DFT results

At the Boltzmann equation in r2SCAN+rVV10 level, NiPtS₂Br₂ in P3̄m1 (remark: without scattering by spins) shows a lattice thermal conductivity anisotropy κ_max/κ_min at 300 K (dispersion-corrected r2SCAN) of 89.2, a lowest directional κL at 300 K (r2SCAN, phonon BTE) of 0.49 W/m·K and an average lattice thermal conductivity at 300 K from the Boltzmann transport equation with r2SCAN of 29.52 W/m·K.